| Compound | Symmetry | Case | Functional | Result |
|---|---|---|---|---|
| AgGaSn2 | P4/mmm | Ge substituting for Sn, 25% Ge | DFT (LDA) | density of states within about 0.4 eV of the Fermi energy 0.359 states/eV per atom |
| Mn2CuGe | P4/mmm, #123 | neutral manganese-on-germanium antisite, 32-atom cell | DFT-r2SCAN | average nearest-neighbor outward relaxation at the defect site 0.001 Å; maximum change in position of a host atom 0.023 Å |